First-principles data

We ran r2SCAN meta-GGA on interstitial H near the interface of amorphous HfO2 on amorphous In2O3 (0.9 Å into the amorphous HfO2 from interface 2, bonded to 1 O at charge +1, bonded to 2 In at charge -1) (remark: one site in one model; shallow levels aren't counted) and found that its only stable charge state within the gap of amorphous In2O3 is 1 e.